Formula & Symmetry & Case & Theory & Remark & Result \\
\hline
wurtzite AlN & - & antisite N on the Al sublattice, net spin 0 μB at charge 0 and 1 μB at charge -1, in a metastable form at charge -1 & HISS & - & configuration coordinate displacement ΔQ for the 0/-1 transition 3.75 amu^½ Å; largest atomic displacement between the 0 and -1 charge states 0.61 Å \\
baddeleyite-type HfO2 & - & substitutional Te on the O site, on the O site with 4 Hf neighbours at a mean 2.20 Å, net spin 0 μB at charge +6 and 1 μB at charge +5 & r2SCAN & it has rearranged away from the named sites; one charge is never the lowest (negative U); an unsure charge correction & configuration coordinate displacement ΔQ for the +6/+5 transition 6.87 amu^½ Å; largest atomic displacement between the +6 and +5 charge states 0.95 Å \\
wurtzite GaN & - & substitutional Pd on the Ga site, net spin 3 μB at charge 0 and 2 μB at charge -1 & HISS & - & configuration coordinate displacement ΔQ for the 0/-1 transition 1.13 amu^½ Å; largest atomic displacement between the 0 and -1 charge states 0.16 Å \\
β-Si3N4 & - & substitutional Sb on the N site, on the N site with 3 Si neighbours at a mean 1.74 Å, net spin 0 μB at charge 0 and 1 μB at charge -1 & HSE06 & it has rearranged away from the named sites; one charge is never the lowest (negative U) & configuration coordinate displacement ΔQ for the 0/-1 transition 2.46 amu^½ Å; largest atomic displacement between the 0 and -1 charge states 0.27 Å \\
diamond cubic Si & Fd-3m & Re on Si's site, net spin 1 μB at charge 0 and 0 μB at charge -1 & HISS & - & configuration coordinate displacement ΔQ for the 0/-1 transition 0.58 amu^½ Å; largest atomic displacement between the 0 and -1 charge states 0.04 Å \\
4H-SiC & P6_3mc & substitutional Pd on the Si site, on the hexagonal site of Si, net spin 1 μB at charge +1 and 2 μB at charge 0 & HSE06 & - & configuration coordinate displacement ΔQ for the +1/0 transition 0.73 amu^½ Å; largest atomic displacement between the +1 and 0 charge states 0.09 Å \\
quartz (SiO2) & P3_221 & substitutional N on the O site, net spin 2 μB at charge +1 and 1 μB at charge 0 & r2SCAN & - & configuration coordinate displacement ΔQ for the +1/0 transition 2.17 amu^½ Å; largest atomic displacement between the +1 and 0 charge states 0.30 Å \\
InGaZnO4 & P2/m & substitutional N on the O site, with its cations ordered, on the O site with 2 Ga + 2 Zn neighbours at a mean 2.03 Å, net spin 1 μB at charge 0 and 0 μB at charge -1 & DD-r2SCAN & - & configuration coordinate displacement ΔQ for the 0/-1 transition 3.62 amu^½ Å; largest atomic displacement between the 0 and -1 charge states 0.23 Å \\
zinc-blende GaP & F-43m & Au on Ga's site, net spin 2 μB at charge 0 and 1 μB at charge -1 & r2SCAN & the spin is unsure & configuration coordinate displacement ΔQ for the 0/-1 transition 2.05 amu^½ Å; largest atomic displacement between the 0 and -1 charge states 0.09 Å \\
interstitial hydrogen near the 4H-SiC(0001)/Al2O3 interface & - & 2.0 Å into the amorphous Al2O3 from interface 1, the Si face, (0001), of 4H-SiC against Al2O3, bonded to 1 O at charge +1, bonded to 2 Al at charge -1 & HSE06 & one site in one model; this method missed its lab check; includes rebonding & configuration coordinate displacement ΔQ for the +1/-1 transition 7.7 amu^½ Å \\
diamond-cubic Ge & Fd-3m & Ti at a substitutional site, net spin 0 μB at charge 0 and 1 μB at charge -1 & DD-r2SCAN & - & configuration coordinate displacement ΔQ for the 0/-1 transition 1.01 amu^½ Å; largest atomic displacement between the 0 and -1 charge states 0.02 Å \\
α-Al2O3 & - & substitutional Cd on the Al site, net spin 2 μB at charge +1 and 1 μB at charge 0 & HSE06 & - & configuration coordinate displacement ΔQ for the +1/0 transition 1.27 amu^½ Å; largest atomic displacement between the +1 and 0 charge states 0.08 Å \\
interstitial-type H defect near the boundary of non-crystalline Al2O3 on non-crystalline In3GaZn2O8 & - & 0.5 Å into the amorphous In3GaZn2O8 from interface 1, bonded to 1 O at charge +1, bonded to 1 In + 1 Zn at charge -1 & HSE06 & one site in one model; one charge is only metastable; its depth differs with its charge; this method missed its lab check; includes rebonding & configuration coordinate displacement ΔQ for the +1/0 transition 8.7 amu^½ Å \\
zincblende Si0.5Ge0.5 & F-43m & substitutional Mn on the Si site, an ordered alloy, net spin 3 μB at charge 0 and 4 μB at charge -1 & r2SCAN & may be a broken-symmetry spin state & configuration coordinate displacement ΔQ for the 0/-1 transition 1.75 amu^½ Å; largest atomic displacement between the 0 and -1 charge states 0.07 Å \\
monoclinic Ga2O3 & - & O vacancy, on the O site with 3 Ga neighbours at a mean 1.91 Å, net spin 0 μB at charge +2 and 1 μB at charge +1, in a metastable form at charge +2 & HISS & one charge is never the lowest (negative U) & configuration coordinate displacement ΔQ for the +2/+1 transition 8.01 amu^½ Å; largest atomic displacement between the +2 and +1 charge states 0.90 Å \\
vacant Si site near the SiO2/4H-SiC interface, SiO2 on both polar faces & - & 6.4 Å into the 4H-SiC from interface 2, the C face, (000-1), of 4H-SiC against SiO2, at a site bonded to 4 C & HSE06 & one site in one model; the defect moves or rebonds away from this site; this method missed its lab check; includes rebonding & configuration coordinate displacement ΔQ for the +1/-1 transition 9.4 amu^½ Å \\